Compound; Symmetry; System; Functional; Remark; Result
Zr2Ge3; Pmmn; -; r2SCAN meta-GGA; -; volume 18.6 Å³ per atom
Co2Ni2Ga3; R3; -; r2SCAN meta-GGA; -; "shear modulus 66 GPa; Young's modulus 176 GPa"
Tl2SnB6O12; R-3; -; HSE06 hybrid DFT; -; "calculated least direct gap 5.99 eV; calculated band gap with spin-orbit coupling 5.66 eV"
Nd4O5Te; P-3m1; -; HSE06 with spin-orbit coupling where it matters, over all directions; without spin-orbit coupling; mean electron mass 0.65 electron masses
Ga2O3(10-11) surface; P63/mmc; -; r2SCAN meta-GGA; -; surface energy 1.28 J/m²
CoNi2H; P-3m1; -; r2SCAN meta-GGA; -; "density 8.72 g/cm³; energy above competing phases 54 meV/atom; cohesive energy 4.06 eV/atom; states at Fermi level 0.92 per eV per atom"
GaAlTe2; Cm; neutral Al vacancy; r²SCAN+rVV10; -; change of the net moment by a vacancy 0.00 μB
Cs5LaBi4Te10; Cmcm; -; HSE06 hybrid DFT; -; calculated band gap with spin-orbit coupling 1.09 eV
hexagonal Cu3As; P63cm; -; r2SCAN meta-GGA; -; "shear modulus 22 GPa; Young's modulus 63 GPa"
FeO; C2/c; ion: H, by: interstitial, directions: 3; r²SCAN+U (on a learned potential's structures, which DFT didn't relax again where its forces were small, with any size correction from that potential's own relaxations); -; migration barrier for interstitial H in all three directions 0.53 eV
WSiO5; C2/c; -; r2SCAN meta-GGA; -; net moment 0.00 μB per atom
Mg4Ti3N6(0001) surface; R-3m; -; RPBE; on (0001), nearest to Mg; "barrier to splitting adsorbed H2O in RPBE 0.22 eV; transition-state energy for splitting H2O in RPBE -0.03 eV"
CdAlSbTe; Pmn21; -; r²SCAN+rVV10; -; energy of formation -0.37 eV per atom
Nd5NSe4; C2/m; -; r2SCAN meta-GGA; -; volume 24.7 Å³ per atom
La7IrO12; R-3; (0001) surface; r2SCAN meta-GGA; -; ionization potential 4.80 eV
BiAuO2; P-1; -; r2SCAN meta-GGA; -; volume 19.0 Å³ per atom